Calculated properties

Task: estimate the LDA result for neutral interstitial O (Oᵢ) in Ba₃Bi₄O₁₂ (Im3̄) (38-atom supercell).
Answer: density of electronic states g(E) within roughly 0.4 eV on either side of the Fermi level 0.097 states/eV per atom